| Crystal | Space group | Method | Result |
|---|---|---|---|
| AgMgVO4 | I-4 | r²SCAN | per-atom electron population of the occupied Ag(4d) states 9.9; silver 4d band centre (filled states only, valence band top at zero) -1.33 eV; per-atom electron population of the occupied V(3d) states 3.0; vanadium 3d band centre (filled states only, valence band top at zero) -3.92 eV; per-atom electron population of the occupied O(2p) states 5.0; oxygen 2p band centre (filled states only, valence band top at zero) -2.94 eV |
| barium calcium arsenide BaCa₅As₄ | C2/m | r2SCAN+rVV10 | per-atom electron population of the occupied Ba(5p) states 6.0; barium 5p band centre (filled states only, valence band top at zero) -13.16 eV; per-atom electron population of the occupied As(4s) states 1.8; arsenic 4s band centre (filled states only, valence band top at zero) -9.69 eV; per-atom electron population of the occupied As(4p) states 5.0; arsenic 4p band centre (filled states only, valence band top at zero) -1.64 eV |
| Na₄Al₃TaP₆O₂₄ | P1 | r²SCAN | per-atom electron population of the occupied O(2p) states 5.1; oxygen 2p band centre (filled states only, valence band top at zero) -3.08 eV |
| gallium albite (GaNaSi₃O₈) | - | r²SCAN | per-atom electron population of the occupied O(2p) states 5.1; oxygen 2p band centre (filled states only, valence band top at zero) -2.50 eV |